Task: estimate the HSE06 result for tellurium replacing oxygen in α-quartz silicon dioxide (charge +1, spin 1/2, about C1 symmetry, nucleus: O with 2 Si at 1.63 Å, 3.11 Å from the atom with the most spin).
Answer: smallest-magnitude principal value of the ¹⁷O hyperfine tensor -22.6 MHz, ¹⁷O principal hyperfine coupling constant (middle by magnitude) -22.7 MHz, largest-magnitude principal value of the ¹⁷O hyperfine tensor -38.0 MHz and core spin-polarisation contribution to A_iso(¹⁷O) 3.65 MHz

Task: estimate the HSE06 result for the vacancy–gallium complex (V_{O}–Ga_{Hf}) in HZO (space group Pc) (polar orthorhombic phase, Hf and Zr in alternate (001) planes, charge 0, spin 1/2, on the O site with 2 Hf and 1 Zr at a mean 2.11 Å, about C1 symmetry, nucleus: O with 2 Zr at 2.09 to 2.21 Å, 1 Hf at 2.19 Å and 1 Ga at 2.27 Å, 2.27 Å from the atom with the most spin) (remark: this charge is never the stable one).
Answer: smallest-magnitude principal value of the ¹⁷O hyperfine tensor -10.1 MHz, ¹⁷O principal hyperfine coupling constant (middle by magnitude) -10.2 MHz, largest-magnitude principal value of the ¹⁷O hyperfine tensor -16.7 MHz and core spin-polarisation contribution to A_iso(¹⁷O) 1.45 MHz

Q: What does HSE06 give for Ti on Zr's site next to interstitial F in monoclinic ZrO2 (space group P21/c) (charge -2, spin 1/2, about C1 symmetry, nucleus: O with 3 Zr at 2.13 to 2.20 Å and 1 Ti at 2.30 Å, 2.3 Å from the atom with the most spin)?
A: The smallest-magnitude principal value of the ¹⁷O hyperfine tensor is -0.23 MHz, the ¹⁷O principal hyperfine coupling constant (middle by magnitude) is -0.46 MHz, the largest-magnitude principal value of the ¹⁷O hyperfine tensor is -4.97 MHz and the core spin-polarisation contribution to A_iso(¹⁷O) is 0.42 MHz.

Q: What does HSE06 give for the arsenic–arsenic complex (As_{Ge}–As_{Ge}) in rutile germanium oxide (charge +1, spin 1/2, about C2v symmetry, nucleus: O with 1 As at 1.88 Å and 2 Ge at 1.88 to 1.93 Å, 1.88 Å from the atom with the most spin, mean of 2 alike) (remark: this charge is never the stable one)?
A: The smallest-magnitude principal value of the ¹⁷O hyperfine tensor is -72.0 MHz, the ¹⁷O principal hyperfine coupling constant (middle by magnitude) is -72.4 MHz, the largest-magnitude principal value of the ¹⁷O hyperfine tensor is -115 MHz and the core spin-polarisation contribution to A_iso(¹⁷O) is 10.2 MHz.